Computed values

[r2SCAN meta-GGA] Ba5Y3Se8 (R-3m, No. 166): mass per unit volume = 5.34 g/cm^3, E_hull (compound itself excluded from the hull) = 46 meV per atom, crystal binding energy relative to isolated atoms = 4.87 eV per atom, D(EF) = 0.36 per eV per atom
[r2SCAN meta-GGA] Sr3Au8 (Immm): mass per unit volume = 11.45 g/cm^3, E_hull (compound itself excluded from the hull) = 32 meV per atom, crystal binding energy relative to isolated atoms = 3.63 eV per atom, D(EF) = 0.29 per eV per atom
[r²SCAN+U] LiCoCrO4 (C2/c, No. 15): mass per unit volume = 4.60 g/cm^3
[r2SCAN meta-GGA] rock-salt sodium chloride (Fm-3m, No. 225): mass per unit volume = 2.20 g/cm^3, E_hull (compound itself excluded from the hull) = -505 meV per atom, crystal binding energy relative to isolated atoms = 3.28 eV per atom; vs measured: density 2.17 g/cm³ (halite, 298 K), cohesive energy 153 kcal/mol
[DFT (PBEsol)] Y6Ga2N (Fm-3m, No. 225): mass per unit volume = 5.48 g/cm^3, E_hull (compound itself excluded from the hull) = 87 meV per atom, D(EF) = 0.52 per eV per atom
[r2SCAN meta-GGA] tolovkite (IrSbS) (P213, No. 198): mass per unit volume = 10.26 g/cm^3, E_hull (compound itself excluded from the hull) = -110 meV per atom, crystal binding energy relative to isolated atoms = 4.80 eV per atom; vs measured: density 10.5 g/cm³ (tolovkite)
[r2SCAN meta-GGA] Fe2Co2Al (R-3m, No. 166): mass per unit volume = 7.34 g/cm^3, E_hull (compound itself excluded from the hull) = 40 meV per atom, crystal binding energy relative to isolated atoms = 4.76 eV per atom, D(EF) = 0.41 per eV per atom
[r2SCAN meta-GGA] Rb2CrF6 (I4/mmm, No. 139): mass per unit volume = 3.65 g/cm^3, E_hull (compound itself excluded from the hull) = 5 meV per atom, crystal binding energy relative to isolated atoms = 4.15 eV per atom
[r2SCAN meta-GGA] sillenite-type Bi12TiO20: mass per unit volume = 8.96 g/cm^3, E_hull (compound itself excluded from the hull) = -8 meV per atom, crystal binding energy relative to isolated atoms = 4.18 eV per atom; vs measured: density 9.1 g/cm³ (sillenite, single crystal, pycnometry)
[r2SCAN meta-GGA] NaCl-type neodymium monotelluride, nonmagnetic calculation: mass per unit volume = 7.02 g/cm^3, D(EF) = 0.561 per eV per atom; vs measured: NdTe (cubic, Fm-3m): density 7.4 g/cm³ (theoretical density)
[r2SCAN meta-GGA] Cd2GeSiAs4 (I-4, No. 82): mass per unit volume = 5.28 g/cm^3, E_hull (compound itself excluded from the hull) = 0 meV per atom, crystal binding energy relative to isolated atoms = 2.95 eV per atom
[r2SCAN meta-GGA] Mg2In (P-62m, No. 189): mass per unit volume = 4.00 g/cm^3, E_hull (compound itself excluded from the hull) = -7 meV per atom, crystal binding energy relative to isolated atoms = 2.07 eV per atom, D(EF) = 0.32 per eV per atom
[r2SCAN meta-GGA] Ti5Sn (P21/m, No. 11): mass per unit volume = 5.54 g/cm^3, E_hull (compound itself excluded from the hull) = 13 meV per atom, crystal binding energy relative to isolated atoms = 4.66 eV per atom, D(EF) = 0.52 per eV per atom
[r²SCAN+D4] P4Se5 (Pna21, No. 33): mass per unit volume = 3.31 g/cm^3, E_hull (compound itself excluded from the hull) = 55 meV per atom
[r²SCAN+rVV10] Mg2CdZn2Te5 (I-4m2, No. 119): mass per unit volume = 4.91 g/cm^3, E_hull (compound itself excluded from the hull) = 15 meV per atom, crystal binding energy relative to isolated atoms = 2.80 eV per atom
[r2SCAN meta-GGA] Al2Si2O7 (C2/c): mass per unit volume = 3.192 g/cm^3, E_hull (compound itself excluded from the hull) = 8 meV per atom, crystal binding energy relative to isolated atoms = 6.44 eV per atom; vs measured: Al2Si2O7 (metakaolinite): density 2.6 g/cm³ (298 K)
[r²SCAN+rVV10] L10 TiGa (P4/mmm, No. 123): mass per unit volume = 6.38 g/cm^3, crystal binding energy relative to isolated atoms = 4.52 eV per atom, D(EF) = 0.604 per eV per atom
[r²SCAN+U] monoclinic nickel tungstate: mass per unit volume = 7.91 g/cm^3, E_hull (compound itself excluded from the hull) = -62 meV per atom
[r²SCAN+rVV10] Tl2MnGeTe4 (I-42m): mass per unit volume = 6.98 g/cm^3, E_hull (compound itself excluded from the hull) = -10 meV per atom, crystal binding energy relative to isolated atoms = 3.10 eV per atom
[r²SCAN+U] NiTaO4 (I41md, No. 109): mass per unit volume = 7.83 g/cm^3, E_hull (compound itself excluded from the hull) = 90 meV per atom
[r²SCAN+rVV10] LaGaTe2 (P21/m, No. 11): mass per unit volume = 6.56 g/cm^3, E_hull (compound itself excluded from the hull) = 23 meV per atom, crystal binding energy relative to isolated atoms = 4.33 eV per atom
[r2SCAN meta-GGA] SrLaMnSbO6 (P21): mass per unit volume = 6.28 g/cm^3, E_hull (compound itself excluded from the hull) = 30 meV per atom, crystal binding energy relative to isolated atoms = 5.50 eV per atom
[r2SCAN meta-GGA] Zr3RuO (Cmcm): mass per unit volume = 7.73 g/cm^3, E_hull (compound itself excluded from the hull) = 50 meV per atom, crystal binding energy relative to isolated atoms = 6.67 eV per atom, D(EF) = 0.49 per eV per atom
[r2SCAN meta-GGA] LiGeBO4 (I-4, No. 82): mass per unit volume = 3.67 g/cm^3, E_hull (compound itself excluded from the hull) = -16 meV per atom, crystal binding energy relative to isolated atoms = 5.55 eV per atom
[r2SCAN meta-GGA] YCr(BO3)2 (R-3, No. 148): mass per unit volume = 4.22 g/cm^3, E_hull (compound itself excluded from the hull) = 14 meV per atom, crystal binding energy relative to isolated atoms = 6.64 eV per atom
[r²SCAN+rVV10] Bi2SeS2 (Pnma, No. 62): mass per unit volume = 7.14 g/cm^3, E_hull (compound itself excluded from the hull) = 4 meV per atom, crystal binding energy relative to isolated atoms = 3.23 eV per atom
[r²SCAN+rVV10] CuMnGaSe3 (Cm): mass per unit volume = 5.22 g/cm^3, E_hull (compound itself excluded from the hull) = 30 meV per atom, crystal binding energy relative to isolated atoms = 3.78 eV per atom
[r²SCAN+U] BiMn2O2(PO4) (Pnma, No. 62): mass per unit volume = 5.60 g/cm^3, E_hull (compound itself excluded from the hull) = -13 meV per atom
[r2SCAN meta-GGA] Sc2V2C3 (C2/m, No. 12): mass per unit volume = 4.40 g/cm^3, E_hull (compound itself excluded from the hull) = -10 meV per atom, crystal binding energy relative to isolated atoms = 6.41 eV per atom, D(EF) = 0.52 per eV per atom
[r²SCAN+rVV10] Rb2K2OI2 (I4/mmm): mass per unit volume = 3.43 g/cm^3, E_hull (compound itself excluded from the hull) = -10 meV per atom, crystal binding energy relative to isolated atoms = 2.85 eV per atom
[r2SCAN meta-GGA] half-Heusler TiPdSn (F-43m, No. 216): mass per unit volume = 7.71 g/cm^3, E_hull (compound itself excluded from the hull) = -105 meV per atom, crystal binding energy relative to isolated atoms = 4.63 eV per atom
[r2SCAN meta-GGA] gallium arsenate (C2221, No. 20): mass per unit volume = 3.90 g/cm^3, E_hull (compound itself excluded from the hull) = 13 meV per atom, crystal binding energy relative to isolated atoms = 4.48 eV per atom; vs measured: GaAsO4 (hexagonal, P3121): density 4.2 g/cm³ (calculated from X-ray cell)